With PET-OMat-S (machine-learned potential), we obtain for Zn substituting for Co (next to 4 Co and 4 Ir) in IrCo2Ga (space group F-43m) (1 in 16) a substitution energy of -0.58 eV.

With HSE06 hybrid DFT, we obtain for a substitutional Ge dopant (GePd) in face-centered cubic palladium (substitution level 1/27) (remark: doubtful: it includes the strain energy of another functional's geometry) a substitution energy of -2.48 eV.